Relaxed structures from a DFT study of interstitial H near the interface of amorphous La2O3 on amorphous SiO2

They can include metastable forms and reference structures, such as a clean host or a free molecule. Learned potentials proposed many of the starting structures, and made any amorphous part.

A periodic cell (HLa36O124Si35, charge +1), relaxed in HSE06:
196
Lattice="11 0 0 0 11 0 0 0 26.0342" pbc="T T T"
Si 1.333 3.877 0.016
O 4.591 5.758 0.04
La 4.891 10.423 0.089
O 5.726 8.098 0.274
O 0.966 8.153 0.342
La 1.325 0.876 0.419
O 7.413 10.804 0.609
O 9.975 0.404 0.84
La 8.689 2.984 0.76
O 2.709 3.36 0.787
O 0.098 3.255 0.853
La 10.297 6.433 0.871
O 2.99 10.485 1.08
La 2.777 6.933 1.358
O 6.085 3.243 1.535
O 8.749 4.951 2.171
La 7.274 8.967 2.45
O 9.5 8.212 2.535
O 5.354 10.56 2.457
O 0.875 6.061 2.557
La 6.436 5.266 2.798
O 1.352 1.053 2.938
O 8.588 2.046 2.86
O 4.062 5.646 2.974
La 2.671 3.758 3.226
La 10.08 0.117 3.286
O 2.679 8.233 3.334
La 6.338 1.498 3.417
La 3.043 10.537 3.43
O 6.367 7.474 3.99
O 4.17 2.404 4.138
La 0.218 7.592 4.136
La 9.611 3.926 4.179
O 7.961 10.271 4.322
O 7.041 4.068 4.59
O 0.475 9.877 4.762
O 1.03 3.704 4.868
La 3.986 7.118 4.928
O 10.14 1.684 5.051
O 10.045 5.791 5.622
O 6.257 1.327 5.789
La 1.268 1.599 5.759
O 3.607 5.023 5.842
O 3.042 10.814 5.878
La 7.318 8.557 6.028
La 5.327 3.478 6.125
O 1.768 7.393 6.066
La 8.468 0.973 6.457
La 1.384 5.181 6.733
O 5.183 8.222 6.784
La 1.358 9.507 6.967
La 4.847 10.749 7.482
O 8.694 3.049 7.582
O 7.301 10.32 7.611
O 10.472 10.879 7.625
La 8.757 5.551 7.687
O 1.442 2.822 7.753
O 8.531 7.808 7.829
O 6.288 4.966 8.04
O 4.937 2.113 8.263
O 10.873 5.243 8.585
O 2.804 10.195 8.58
La 4.948 6.799 8.869
O 2.917 5.628 9.074
La 9.169 9.683 9.125
La 6.99 2.94 9.238
La 10.516 2.873 9.235
La 3.131 3.107 9.387
O 5.048 9.037 9.864
O 8.847 1.361 10.015
O 8.556 4.498 10.122
La 0.994 6.132 10.428
O 10.828 8.346 10.445
O 1.096 3.733 10.749
La 3.022 10.098 10.771
O 2.687 1.373 10.902
O 5.972 6.523 11.132
O 8.394 9.8 11.397
O 6.485 2.433 11.544
O 4.13 3.832 11.599
O 2.844 7.582 11.643
La 6.314 8.788 11.709
La 7.993 5.297 12.11
La 8.467 1.117 12.183
H 2.327 8.077 12.307
Si 5.364 3.167 12.433
O 4.939 10.617 12.379
La 1.954 2.652 12.6
La 10.185 8.718 12.609
O 10.68 6.247 12.676
O 0.007 1.437 12.937
La 4.265 6.019 12.862
O 1.555 9.627 12.959
O 8.821 3.349 13.215
O 6.008 4.418 13.223
O 1.956 5.03 13.276
O 8.15 7.544 13.332
O 4.613 2.089 13.428
Si 4.755 0.482 13.707
Si 0.568 5.603 13.873
O 5.673 7.641 13.908
O 9.482 10.674 13.928
O 3.316 0.15 14.374
Si 10.588 0.755 14.357
Si 2.036 10.14 14.405
Si 7.131 7.698 14.599
O 6.072 0.303 14.655
Si 9.438 3.454 14.694
O 10.738 4.447 14.665
O 0.933 6.788 14.97
O 0.858 0.036 15.102
O 9.942 1.997 15.231
O 2.507 8.85 15.277
O 3.527 6.332 15.438
O 7.355 9.114 15.365
O 8.274 4.05 15.672
O 7.455 6.548 15.696
Si 2.228 7.343 15.754
Si 6.704 10.476 15.911
O 5.657 4.761 16.201
Si 7.263 5.102 16.372
Si 4.247 5.408 16.628
O 7.813 0.358 16.692
O 5.475 10.166 16.911
O 3.132 4.295 16.985
O 2.106 7.368 17.364
O 0.996 2.861 17.731
O 4.485 6.414 17.868
Si 8.309 1.116 18.027
O 7.637 5.123 17.959
O 9.916 1.306 18.088
O 7.593 2.558 18.185
Si 2.398 3.508 18.194
Si 3.34 7.429 18.428
Si 5.214 9.852 18.467
O 3.429 2.349 18.625
O 3.931 8.9 18.582
Si 10.778 2.51 18.746
O 9.79 3.789 18.913
Si 8.172 3.905 18.885
O 6.548 9.135 19.082
O 4.876 0.223 19.256
O 7.903 0.315 19.356
O 1.978 4.496 19.415
Si 3.797 1.288 19.782
O 2.845 6.913 19.846
Si 7.632 9.893 20.026
O 0.392 2.119 20.201
O 2.469 0.507 20.267
O 9.067 9.177 20.264
O 7.656 4.035 20.41
Si 2.521 5.506 20.551
O 4.425 2.158 20.998
Si 1.136 0.969 21.074
O 3.874 4.815 21.089
O 0.346 8.167 21.227
O 0.088 10.759 21.177
Si 10.285 9.377 21.337
O 6.852 10.132 21.412
O 1.516 5.903 21.766
Si 4.425 3.521 21.858
Si 7.479 3.805 21.99
Si 1.362 7.456 22.27
O 2.882 8.073 22.26
O 5.904 3.846 22.37
O 1.667 1.518 22.505
O 8.037 2.359 22.501
O 8.166 5.003 22.81
O 9.58 9.391 22.781
Si 6.328 10.066 22.902
O 4.777 9.666 23.111
O 3.528 3.315 23.194
Si 3.885 8.354 23.472
O 6.411 0.521 23.602
Si 2.475 2.173 23.749
O 7.192 8.993 23.739
O 0.854 7.75 23.773
Si 7.572 1.639 23.887
O 4.9 7.167 23.853
Si 8.773 8.688 23.959
O 9.023 7.114 24.058
Si 8.321 5.661 24.275
O 8.81 0.862 24.607
O 1.357 2.961 24.645
O 3.371 1.323 24.79
O 3.059 8.673 24.846
O 0.961 10.313 24.773
O 6.984 2.693 24.926
O 6.883 5.95 24.998
Si 1.354 8.804 24.965
O 9.209 4.865 25.311
Si 5.546 6.822 25.325
O 9.18 9.305 25.392
La 4.876 3.481 25.691
O 1.338 5.452 25.891
Si 8.84 10.823 25.901

A periodic cell (HLa36O124Si35, charge +1), relaxed in HSE06:
196
Lattice="11 0 0 0 11 0 0 0 26.0342" pbc="T T T"
O 4.548 5.78 0.033
Si 1.347 3.892 0.097
La 4.93 10.437 0.057
O 5.709 8.101 0.303
O 0.947 8.191 0.345
La 1.329 0.86 0.443
O 7.415 10.8 0.612
O 9.971 0.437 0.838
La 8.718 3.005 0.787
O 0.105 3.258 0.916
O 2.716 3.365 0.865
La 10.316 6.478 0.932
O 3.034 10.472 1.056
La 2.784 7.04 1.39
O 6.04 3.3 1.586
O 8.771 4.99 2.21
O 5.389 10.609 2.443
La 7.251 9.023 2.528
O 0.874 6.143 2.623
O 9.531 8.356 2.64
La 6.451 5.339 2.804
O 1.255 0.858 2.925
O 8.557 2.03 2.858
O 4.103 5.785 2.957
La 10.043 0.052 3.276
La 2.739 3.907 3.305
La 6.306 1.6 3.406
O 2.666 8.316 3.388
La 3.146 10.606 3.398
O 3.988 2.268 4.148
O 6.38 7.507 4.052
La 9.646 3.943 4.2
La 0.197 7.604 4.267
O 7.916 10.279 4.41
O 6.933 3.999 4.527
O 1.02 3.705 4.84
O 10.132 1.703 5.004
La 3.989 7.225 4.966
O 0.282 9.882 5.061
O 3.605 5.025 5.648
O 10.018 5.802 5.634
La 1.261 1.568 5.662
O 6.175 1.336 5.79
O 3.108 10.559 5.831
La 7.373 8.502 6.119
La 5.314 3.53 6.168
O 1.786 7.445 6.193
La 8.425 0.988 6.362
La 1.487 5.119 6.794
O 5.236 8.164 6.887
La 1.39 9.584 7.037
La 4.891 10.811 7.368
O 1.515 2.745 7.628
O 8.721 3.04 7.554
O 7.33 10.337 7.601
O 10.534 0.316 7.757
La 8.858 5.582 7.789
O 6.347 4.984 7.922
O 8.747 7.887 7.871
O 5.042 2.119 8.232
O 10.95 5.093 8.621
O 2.819 10.909 8.585
O 2.928 5.377 8.835
La 4.897 6.588 8.873
La 10.531 2.583 9.046
La 9.264 9.866 9.123
La 7.026 2.977 9.247
La 3.067 2.406 9.374
O 8.739 1.324 10.044
O 4.626 8.802 10.043
O 8.5 4.601 10.091
O 0.228 9.011 10.323
La 1.242 5.662 10.447
O 1.17 3.386 10.668
La 2.463 9.886 10.665
H 3.72 7.773 10.784
O 6.006 6.448 11.104
O 2.729 1.059 11.219
O 3.014 7.219 11.242
O 8.436 9.695 11.317
O 6.486 2.579 11.517
O 4.029 3.761 11.572
La 6.314 8.743 11.627
La 7.949 5.267 12.114
La 8.281 1.021 12.219
Si 5.301 3.196 12.409
La 10.255 8.737 12.53
O 5.846 10.89 12.488
O 10.67 6.28 12.573
La 1.972 2.534 12.687
O 10.907 1.474 12.8
La 4.236 6.02 12.895
O 1.519 9.55 12.944
O 1.89 5.022 13.132
O 8.709 3.275 13.225
O 5.9 4.451 13.234
O 8.15 7.571 13.303
O 4.636 2.088 13.439
Si 5.034 0.522 13.708
Si 0.53 5.62 13.783
O 5.666 7.694 13.836
O 9.651 10.587 13.952
O 3.612 10.818 14.04
Si 10.668 0.789 14.25
Si 2.158 10.132 14.285
O 10.684 4.462 14.551
Si 7.122 7.743 14.554
Si 9.409 3.432 14.657
O 1.144 0.306 14.856
O 0.94 6.769 14.906
O 6.082 0.527 14.951
O 9.995 1.992 15.177
O 2.439 8.891 15.302
O 7.309 9.173 15.312
O 3.506 6.349 15.433
O 8.286 4.074 15.666
O 7.421 6.58 15.661
Si 2.196 7.363 15.733
Si 6.724 10.495 16.015
O 5.652 4.792 16.205
Si 7.265 5.131 16.355
Si 4.238 5.43 16.629
O 7.89 0.27 16.822
O 3.133 4.305 16.99
O 5.506 10.107 16.999
O 2.079 7.382 17.346
O 1.001 2.867 17.753
O 7.64 5.137 17.946
O 4.457 6.441 17.867
Si 8.335 1.116 18.113
O 9.939 1.315 18.167
O 7.616 2.565 18.205
Si 2.408 3.512 18.203
Si 3.302 7.445 18.425
Si 5.203 9.841 18.548
O 3.437 2.351 18.633
O 3.904 8.906 18.633
Si 10.79 2.544 18.788
O 9.798 3.824 18.922
Si 8.178 3.929 18.89
O 6.536 9.143 19.187
O 4.861 0.223 19.316
O 1.984 4.493 19.427
O 7.895 0.36 19.457
Si 3.789 1.309 19.815
O 2.792 6.923 19.835
Si 7.632 9.922 20.095
O 2.454 0.546 20.311
O 0.396 2.177 20.251
O 9.072 9.206 20.297
O 7.668 4.063 20.422
Si 2.5 5.52 20.558
O 4.411 2.199 21.02
Si 1.126 1.015 21.121
O 3.862 4.856 21.11
O 0.36 8.215 21.24
O 0.074 10.808 21.224
Si 10.288 9.414 21.369
O 6.871 10.166 21.488
O 1.49 5.919 21.769
Si 4.415 3.563 21.878
Si 7.474 3.829 22.004
Si 1.36 7.473 22.275
O 2.892 8.066 22.27
O 5.897 3.89 22.375
O 8.002 2.373 22.521
O 1.656 1.564 22.552
O 9.573 9.402 22.807
O 8.168 5.004 22.852
Si 6.318 10.098 22.959
O 4.768 9.682 23.149
O 3.523 3.359 23.219
Si 3.888 8.353 23.486
O 6.371 0.556 23.66
Si 2.475 2.22 23.788
O 0.848 7.759 23.778
O 7.186 9.041 23.812
Si 7.553 1.665 23.919
O 4.927 7.184 23.859
Si 8.769 8.707 23.99
O 8.996 7.132 24.073
Si 8.318 5.674 24.314
O 8.796 0.867 24.607
O 1.372 3.006 24.705
O 3.382 1.367 24.817
O 0.983 10.332 24.761
O 3.053 8.655 24.856
O 6.99 2.719 24.972
O 6.876 5.948 25.046
Si 1.351 8.818 24.961
Si 5.536 6.83 25.345
O 9.223 4.905 25.358
O 9.208 9.317 25.417
La 4.855 3.508 25.721
Si 8.841 10.836 25.907
O 1.342 5.471 25.991

A periodic cell (HLa36O124Si35, net moment 1 μB), relaxed in HSE06:
196
Lattice="11 0 0 0 11 0 0 0 26.0342" pbc="T T T"
Si 1.348 3.875 0.097
La 4.924 10.429 0.084
O 5.691 8.095 0.288
O 0.948 8.184 0.328
La 1.334 0.839 0.476
O 7.41 10.793 0.607
O 9.968 0.42 0.847
La 8.725 3.005 0.806
O 0.105 3.224 0.901
O 2.713 3.341 0.867
La 10.315 6.477 0.958
O 3.033 10.436 1.081
La 2.786 7.046 1.4
O 6.015 3.317 1.589
O 8.791 4.958 2.218
O 5.388 10.6 2.45
La 7.25 9.026 2.548
O 0.885 6.141 2.625
O 9.522 8.291 2.619
La 6.455 5.375 2.803
O 1.245 0.804 2.922
O 8.546 2.022 2.87
O 4.107 5.788 2.929
La 10.041 0.032 3.296
La 2.754 3.907 3.324
La 6.284 1.625 3.404
O 2.664 8.296 3.397
La 3.162 10.581 3.452
O 6.362 7.519 4.044
O 3.878 2.16 4.167
La 9.619 3.908 4.235
La 0.187 7.568 4.287
O 7.935 10.225 4.425
O 6.876 4.079 4.522
O 1.003 3.677 4.809
O 10.15 1.664 5.016
La 3.969 7.209 4.988
O 0.273 9.851 5.044
La 1.311 1.531 5.617
O 3.576 4.973 5.577
O 9.989 5.781 5.618
O 6.317 1.491 5.687
O 3.132 10.39 5.892
La 7.38 8.459 6.129
La 5.309 3.509 6.214
O 1.774 7.385 6.21
La 8.415 0.947 6.376
La 1.478 5.056 6.778
O 5.237 8.07 6.898
La 1.335 9.545 7.06
O 1.514 2.681 7.579
O 8.718 3.025 7.562
O 7.321 10.273 7.583
La 4.836 10.52 7.68
O 10.499 0.269 7.788
La 8.826 5.551 7.806
O 8.799 7.863 7.855
O 6.289 4.943 7.959
O 5.069 2.008 8.262
O 10.925 5.028 8.587
O 2.682 10.837 8.602
O 2.922 5.133 8.783
La 4.798 6.591 8.939
La 10.538 2.494 9.005
La 9.237 9.828 9.156
La 3.089 2.476 9.342
La 7.012 2.96 9.262
O 4.833 9.109 9.71
O 8.721 1.333 10.049
O 8.462 4.658 10.089
La 1.179 5.591 10.417
O 0.191 9.014 10.361
O 1.147 3.337 10.651
La 2.499 9.88 10.684
O 2.997 7.095 10.814
O 5.955 6.53 11.063
O 2.794 1.077 11.194
H 3.561 7.79 11.285
O 8.423 9.748 11.36
O 4.041 3.79 11.536
O 6.517 2.663 11.556
La 6.204 8.828 11.575
La 7.925 5.311 12.108
La 8.282 1.041 12.236
Si 5.301 3.268 12.413
O 10.684 6.288 12.546
La 10.241 8.765 12.541
O 5.872 10.984 12.512
La 2.014 2.528 12.663
O 10.937 1.506 12.82
La 4.223 6.129 12.841
O 1.511 9.581 12.959
O 1.896 5.035 13.105
O 8.729 3.334 13.234
O 5.869 4.546 13.228
O 8.205 7.556 13.331
O 4.651 2.166 13.462
Si 5.033 0.592 13.722
Si 0.545 5.644 13.759
O 5.714 7.653 13.873
O 9.645 10.639 13.97
O 3.594 10.916 14.052
Si 10.68 0.824 14.265
Si 2.169 10.166 14.287
O 10.704 4.515 14.574
Si 7.163 7.751 14.56
Si 9.433 3.48 14.662
O 1.14 0.315 14.887
O 0.972 6.814 14.865
O 6.059 0.565 14.987
O 10.015 2.039 15.188
O 2.482 8.925 15.301
O 7.332 9.208 15.285
O 3.52 6.367 15.423
O 8.311 4.108 15.686
O 7.475 6.631 15.72
Si 2.221 7.393 15.709
Si 6.732 10.51 16.005
O 5.685 4.825 16.211
Si 7.296 5.171 16.372
Si 4.26 5.451 16.609
O 7.899 0.286 16.814
O 3.161 4.317 16.981
O 5.533 10.091 17.003
O 2.087 7.402 17.326
O 1.016 2.879 17.744
O 4.465 6.459 17.856
O 7.656 5.153 17.97
Si 8.348 1.127 18.102
O 9.954 1.323 18.164
O 7.633 2.575 18.207
Si 2.429 3.52 18.184
Si 3.305 7.457 18.409
Si 5.215 9.84 18.548
O 3.448 2.348 18.611
O 3.907 8.916 18.637
Si 10.807 2.552 18.78
O 9.817 3.831 18.925
Si 8.195 3.937 18.896
O 6.537 9.144 19.209
O 4.873 0.229 19.308
O 7.907 0.364 19.443
O 2.008 4.49 19.419
Si 3.797 1.313 19.799
O 2.794 6.925 19.817
Si 7.64 9.935 20.096
O 0.413 2.18 20.244
O 2.465 0.547 20.298
O 9.077 9.212 20.294
O 7.689 4.056 20.43
Si 2.511 5.525 20.547
O 4.415 2.209 21
Si 1.139 1.015 21.114
O 3.868 4.866 21.117
O 0.362 8.217 21.227
O 0.082 10.81 21.213
Si 10.293 9.418 21.365
O 6.894 10.204 21.492
O 1.492 5.923 21.752
Si 4.417 3.563 21.876
Si 7.481 3.823 22.01
O 2.893 8.073 22.248
Si 1.364 7.477 22.262
O 5.902 3.887 22.368
O 1.667 1.552 22.547
O 8.005 2.368 22.53
O 9.579 9.406 22.802
O 8.172 4.999 22.856
Si 6.32 10.112 22.956
O 4.769 9.691 23.109
O 3.528 3.342 23.212
Si 3.89 8.366 23.464
O 6.366 0.563 23.669
Si 2.48 2.204 23.792
O 4.931 7.199 23.831
O 0.852 7.763 23.761
O 7.187 9.047 23.799
Si 7.553 1.667 23.933
Si 8.768 8.71 23.983
O 8.989 7.134 24.052
Si 8.314 5.678 24.317
O 8.796 0.863 24.611
O 1.379 3 24.696
O 3.385 1.352 24.819
O 3.055 8.668 24.831
O 0.981 10.334 24.758
O 6.993 2.725 24.981
O 6.867 5.956 25.033
Si 1.353 8.819 24.951
Si 5.52 6.831 25.324
O 9.214 4.915 25.366
O 9.206 9.314 25.41
La 4.847 3.509 25.733
Si 8.839 10.83 25.912
O 1.338 5.453 25.998
O 4.52 5.78 26.021

A periodic cell (HLa36O124Si35, charge -1), relaxed in HSE06:
196
Lattice="11 0 0 0 11 0 0 0 26.0342" pbc="T T T"
Si 1.361 3.868 0.075
La 4.907 10.439 0.084
O 5.674 8.09 0.268
O 0.989 8.187 0.324
La 1.314 0.85 0.494
O 7.408 10.762 0.582
O 9.968 0.384 0.834
La 8.727 3.004 0.786
O 2.717 3.32 0.849
O 0.116 3.218 0.873
La 10.333 6.476 0.923
O 3.026 10.501 1.085
La 2.827 7.025 1.416
O 6.104 3.296 1.533
O 8.817 4.929 2.215
O 5.394 10.595 2.409
O 9.427 8.195 2.516
La 7.185 8.973 2.522
O 0.914 6.186 2.603
O 8.575 2.01 2.822
La 6.476 5.335 2.788
O 1.214 0.796 2.947
O 4.108 5.679 2.905
O 2.962 8.325 3.337
La 10.004 10.974 3.294
La 6.315 1.584 3.385
La 2.713 3.813 3.35
La 3.174 10.634 3.469
O 3.995 2.109 3.994
O 6.367 7.444 4.046
La 9.536 3.811 4.257
La 10.974 7.433 4.278
O 7.873 10.173 4.396
O 6.914 4.047 4.507
O 0.932 3.609 4.841
La 3.981 7.096 4.95
O 0.113 9.67 4.928
O 10.034 1.566 5.039
O 3.55 4.827 5.531
O 9.848 5.748 5.595
O 6.348 1.49 5.668
La 1.177 1.44 5.75
O 2.846 10.661 5.94
O 1.726 7.258 6.014
La 7.366 8.466 6.118
La 5.34 3.485 6.217
La 8.379 0.924 6.479
La 1.453 5.011 6.759
O 5.194 8.139 6.844
La 1.209 9.331 7.003
O 8.704 3.028 7.58
O 7.288 10.224 7.62
O 1.497 2.655 7.673
O 10.544 0.202 7.792
La 8.778 5.558 7.808
O 8.884 7.891 7.803
La 4.784 10.419 7.775
O 6.258 4.92 7.977
O 5.04 1.973 8.263
O 10.891 5.068 8.541
O 2.736 9.688 8.558
O 2.903 5.175 8.704
La 4.715 6.731 9.046
La 10.54 2.595 9.102
La 9.268 9.781 9.197
La 3.155 2.812 9.344
La 6.991 2.969 9.279
O 5.091 9.125 9.787
O 8.726 1.356 10.062
O 8.479 4.638 10.097
La 1.089 5.821 10.42
O 0.111 8.728 10.46
O 1.128 3.495 10.652
O 2.977 7.062 10.797
La 2.584 9.578 10.796
O 2.685 1.073 10.898
O 5.972 6.565 11.069
O 8.468 9.793 11.407
O 4.05 3.816 11.486
O 6.55 2.789 11.604
La 6.27 8.869 11.697
La 7.864 5.31 12.115
La 8.302 1.094 12.257
Si 5.289 3.363 12.43
H 4.037 8.719 12.414
O 5.912 0.076 12.549
La 2.028 2.482 12.516
O 10.68 6.286 12.586
La 10.217 8.751 12.625
La 4.117 6.314 12.727
O 10.933 1.556 12.854
O 1.446 9.631 13.002
O 1.904 5.029 13.149
O 5.787 4.653 13.245
O 8.741 3.382 13.277
O 4.636 2.229 13.445
O 8.197 7.546 13.375
Si 5.014 0.659 13.727
Si 0.562 5.651 13.788
O 5.716 7.624 13.941
O 3.537 0.024 13.997
O 9.62 10.71 14.009
Si 10.675 0.876 14.302
Si 2.15 10.22 14.302
Si 7.156 7.749 14.607
Si 9.443 3.532 14.703
O 10.701 4.577 14.656
O 1.12 0.346 14.938
O 0.987 6.874 14.856
O 5.971 0.594 15.042
O 10.021 2.092 15.231
O 2.513 8.983 15.306
O 7.321 9.246 15.262
O 3.518 6.416 15.428
O 8.304 4.144 15.724
Si 2.234 7.448 15.705
O 7.501 6.683 15.806
Si 6.703 10.525 16.002
O 5.692 4.864 16.236
Si 7.296 5.206 16.41
Si 4.259 5.495 16.595
O 7.879 0.308 16.795
O 3.163 4.357 16.982
O 5.54 10.054 17.021
O 2.084 7.464 17.324
O 1.027 2.891 17.735
O 4.457 6.495 17.856
O 7.653 5.169 18.011
Si 8.354 1.137 18.078
O 9.961 1.332 18.138
O 7.639 2.583 18.199
Si 2.442 3.534 18.169
Si 3.295 7.482 18.413
O 3.466 2.357 18.577
Si 5.221 9.839 18.568
O 3.905 8.933 18.689
Si 10.816 2.556 18.762
O 9.825 3.833 18.92
Si 8.202 3.936 18.9
O 6.54 9.144 19.237
O 4.898 0.248 19.299
O 7.929 0.362 19.417
O 2.022 4.473 19.431
Si 3.814 1.332 19.774
O 2.764 6.925 19.805
Si 7.66 9.946 20.091
O 0.414 2.172 20.227
O 2.482 0.561 20.267
O 9.093 9.21 20.277
O 7.696 4.032 20.432
Si 2.515 5.526 20.546
O 4.42 2.235 20.973
Si 1.155 1.013 21.09
O 3.886 4.892 21.114
O 0.361 8.2 21.223
O 0.113 10.795 21.18
Si 10.309 9.414 21.349
O 6.941 10.252 21.49
O 1.497 5.914 21.756
Si 4.423 3.578 21.866
Si 7.486 3.799 22.009
O 2.894 8.068 22.23
Si 1.368 7.47 22.262
O 5.909 3.885 22.364
O 1.681 1.544 22.524
O 8.001 2.336 22.512
O 8.191 4.972 22.842
O 9.594 9.426 22.784
Si 6.335 10.107 22.939
O 4.786 9.676 23.04
O 3.525 3.346 23.19
Si 3.899 8.371 23.438
O 6.364 0.544 23.679
Si 2.489 2.197 23.776
O 4.925 7.194 23.812
O 0.868 7.77 23.761
O 7.198 9.024 23.76
Si 7.556 1.647 23.924
Si 8.782 8.701 23.949
O 9.019 7.127 23.975
Si 8.333 5.683 24.287
O 8.798 0.842 24.599
O 1.385 2.99 24.672
O 3.404 1.347 24.791
O 3.075 8.706 24.802
O 0.983 10.342 24.752
O 7.001 2.726 24.948
Si 1.373 8.834 24.95
O 6.894 5.992 24.997
O 9.227 4.927 25.343
Si 5.528 6.828 25.3
O 9.211 9.29 25.383
La 4.855 3.483 25.745
Si 8.839 10.803 25.899
O 1.358 5.442 25.968
O 4.55 5.758 25.996

A periodic cell (HLa36O124Si35, charge -1), relaxed in HSE06:
196
Lattice="11 0 0 0 11 0 0 0 26.0342" pbc="T T T"
Si 1.354 3.862 0.093
La 4.906 10.431 0.088
O 5.652 8.092 0.27
O 0.976 8.152 0.277
La 1.319 0.838 0.464
O 7.402 10.771 0.58
O 9.961 0.388 0.846
La 8.707 2.991 0.801
O 0.101 3.209 0.876
O 2.712 3.324 0.875
La 10.32 6.46 0.923
O 3.021 10.467 1.093
La 2.804 7.028 1.413
O 6.099 3.305 1.555
O 8.81 4.936 2.231
O 5.386 10.603 2.448
O 9.464 8.21 2.538
La 7.228 9.003 2.542
O 0.908 6.171 2.606
La 6.479 5.345 2.803
O 1.258 0.863 2.922
O 8.582 2.03 2.866
O 4.107 5.701 2.93
La 10.054 0.035 3.315
La 6.324 1.58 3.433
La 2.722 3.829 3.369
O 2.851 8.314 3.377
La 3.135 10.625 3.481
O 4.033 2.177 4.085
O 6.371 7.484 4.057
La 9.564 3.862 4.275
La 0.082 7.514 4.261
O 7.918 10.207 4.407
O 6.935 4.095 4.549
O 0.964 3.648 4.887
O 0.278 9.753 4.889
La 3.99 7.116 4.967
O 10.096 1.614 5.063
O 3.551 4.877 5.597
O 9.938 5.782 5.642
O 6.385 1.5 5.727
La 1.215 1.514 5.819
O 2.946 10.715 5.987
O 1.765 7.311 6.064
La 7.343 8.527 6.143
La 5.339 3.496 6.22
La 8.457 0.954 6.522
La 1.426 5.098 6.798
O 5.18 8.182 6.871
La 1.307 9.408 7.039
O 8.718 3.075 7.57
O 10.555 0.013 7.703
O 7.303 10.286 7.658
O 1.426 2.753 7.752
La 8.772 5.581 7.802
La 4.8 10.52 7.762
O 8.767 7.883 7.86
O 6.265 4.92 8.047
O 4.975 2.015 8.279
O 10.895 5.241 8.62
O 2.743 9.944 8.694
O 2.894 5.362 8.825
La 4.794 6.793 9.098
La 9.305 9.753 9.211
La 6.985 2.931 9.262
La 10.508 2.852 9.251
La 3.121 2.913 9.402
O 5.134 9.147 9.807
O 8.816 1.347 10.025
O 8.555 4.484 10.119
La 1.185 6.065 10.475
O 0.101 8.588 10.535
O 1.131 3.663 10.718
O 2.594 1.223 10.945
La 2.824 9.818 10.924
O 3.189 7.263 11.049
O 6.153 6.606 11.072
O 8.48 9.816 11.447
O 6.462 2.419 11.549
O 4.1 3.795 11.522
La 6.362 8.858 11.69
La 7.991 5.374 12.105
La 8.454 1.146 12.222
Si 5.33 3.19 12.405
O 4.877 10.58 12.403
La 1.942 2.602 12.589
O 10.63 6.261 12.574
La 10.305 8.755 12.697
La 4.199 6.137 12.849
O 10.845 1.603 12.886
O 1.914 5.087 13.07
O 1.522 9.856 13.077
O 8.705 3.408 13.232
O 5.952 4.471 13.155
O 4.587 2.093 13.403
O 8.214 7.572 13.403
Si 4.765 0.486 13.71
Si 0.559 5.644 13.766
O 5.715 7.752 13.856
H 2.918 7.766 14.001
O 9.582 10.71 13.996
Si 10.579 0.911 14.347
O 3.436 0.116 14.536
O 10.773 4.436 14.532
Si 2.007 10.323 14.542
O 6.151 0.357 14.591
Si 7.138 7.76 14.609
Si 9.417 3.54 14.661
O 0.909 6.792 14.868
O 0.976 0.497 15.058
O 9.849 2.084 15.238
O 3.63 6.157 15.34
Si 2.342 7.455 15.4
O 7.38 9.173 15.389
O 2.063 9.109 15.582
O 8.361 4.215 15.694
O 7.341 6.631 15.759
Si 6.736 10.552 15.885
O 5.73 4.645 16.233
Si 7.271 5.164 16.406
Si 4.289 5.314 16.563
O 7.839 0.436 16.671
O 5.506 10.287 16.9
O 3.198 4.177 16.955
O 2.271 7.263 17.084
O 0.994 2.847 17.713
O 4.554 6.309 17.821
Si 8.311 1.171 18.02
O 7.678 5.192 17.994
O 9.918 1.327 18.125
O 7.617 2.622 18.186
Si 2.426 3.446 18.152
Si 3.376 7.361 18.231
O 3.993 8.828 18.444
Si 5.221 9.841 18.42
O 3.395 2.237 18.596
Si 10.796 2.533 18.753
O 9.823 3.822 18.928
Si 8.206 3.96 18.895
O 6.574 9.147 19.035
O 4.841 0.145 19.309
O 7.86 0.363 19.334
O 2.032 4.433 19.385
O 2.814 6.901 19.669
Si 3.778 1.243 19.796
Si 7.637 9.922 19.981
O 0.414 2.145 20.209
O 9.09 9.232 20.202
O 2.458 0.483 20.337
O 7.702 4.069 20.428
Si 2.546 5.527 20.45
O 4.403 2.182 20.967
Si 1.127 0.998 21.11
O 3.888 4.862 21.066
O 0.37 8.224 21.162
O 0.051 10.812 21.22
Si 10.283 9.406 21.304
O 6.888 10.123 21.39
O 1.526 5.941 21.657
Si 4.41 3.549 21.828
Si 7.479 3.825 21.999
Si 1.386 7.484 22.186
O 2.915 8.079 22.18
O 5.897 3.85 22.334
O 1.644 1.555 22.54
O 8.043 2.385 22.52
O 9.557 9.35 22.734
O 8.139 5.016 22.849
Si 6.339 10.085 22.871
O 4.786 9.687 23.038
O 3.52 3.339 23.168
Si 3.899 8.376 23.408
O 6.413 0.541 23.563
O 0.879 7.765 23.693
O 7.186 9.021 23.74
Si 2.485 2.204 23.77
O 4.921 7.198 23.803
Si 7.563 1.656 23.899
Si 8.764 8.692 23.945
O 8.998 7.12 24.066
Si 8.295 5.675 24.314
O 8.801 0.872 24.609
O 1.395 2.995 24.688
O 0.968 10.325 24.743
O 3.397 1.35 24.793
O 3.065 8.703 24.77
O 6.96 2.691 24.946
Si 1.363 8.811 24.905
O 6.854 5.967 25.031
Si 5.495 6.83 25.301
O 9.186 4.893 25.357
O 9.206 9.319 25.358
La 4.847 3.493 25.75
Si 8.835 10.819 25.895
O 1.342 5.437 25.988
O 4.502 5.77 25.993
